[r2SCAN+D3(BJ)] Ti2PSe2 (R-3m, no. 166), ultrathin sheet, 1L nanosheet: cleavage energy E_cl = 0.50 J m-2
[r²SCAN] SrAg3Ga9 (P-1, no. 2), neutral V_Ga (site 5 of 5), 26-site supercell: electronic DOS in a window of about ±0.4 eV centered on the Fermi energy = 0.316 states/eV per atom
[r²SCAN] ordered LaIr2Ge0.5Si1.5 (P-4m2, no. 115), neutral Ir_i, 30-site supercell: displacement d_max of the most displaced host atom = 0.949 Å
[GGA-PBEsol] Rb3LuF6 (C2/m), (010) surface, 13.1 Å film: conduction band minimum below the vacuum level = 1.67 eV
[MACE-MPA-0 (machine-learned potential)] ordered Sn0.125Si0.375Ge0.5 (Pm, no. 6), neutral V_Si (site 1 of 6), 32 atoms per supercell, pure elements as reference: formation energy E_f = 1.64 eV
[r²SCAN] WMo2VTe8 (P1, no. 1), neutral Te_Mo (site 1 of 2), 24-site supercell: electronic DOS in a window of about ±0.4 eV centered on the Fermi energy = 0.414 states/eV per atom, electron spin polarization in an energy window around E_F = -19.19 %, total magnetization of the cell = 2.405 Bohr magnetons, largest atomic spin magnetic moment = 1.248 Bohr magnetons
[DD-r2SCANH] chalcopyrite AgGaS2 (I-42d), Ni substituting for Ag, 1 in 8: calculated width of the largest electronic gap close to E_F = 2.029 eV, calculated E_LUMO − E_HOMO = 2.029 eV, total magnetization of the cell = 1 Bohr magnetons, largest atomic spin magnetic moment = 0.958 Bohr magnetons; vs experimental value: undoped AgGaS2 (I-42d): band gap 2.62 eV (298 K)
[r²SCAN] (001) TiNiP surface (Pnma, no. 62), d_slab = 3.4 Å: ⟨d_NN⟩ = 2.271 Å, film thickness t from the outermost nuclear positions = 2.021 Å, shortest interatomic distance = 2.141 Å